Calculated properties

r2SCAN run on H interstitial in low-density amorphous InGaZnO4 (5.24 g/cm³), charge state +1, OH group bound to Zn (1.96 Å) and In (2.13 Å) through O, H···O distance to the next O 2.39 Å (remark: a learned potential made the glass; this method's wavenumbers just missed their lab check) finished: harmonic O-H stretch wavenumber = 3762 cm-1, O-H bond length = 0.966 Å, Bader charge of H = 0.60 e
r2SCAN run on interstitial H in amorphous In-Zn oxide (In:Zn = 2:1), charge +1, as a hydroxyl whose O is bonded to Zn at 1.96 Å, In at 2.07 Å, with the next O 1.58 Å from H (remark: a learned potential made the glass; this method's wavenumbers just missed their lab check) finished: harmonic O-H stretch wavenumber = 2916 cm-1, O-H bond length = 1.004 Å, Bader charge of H = 0.61 e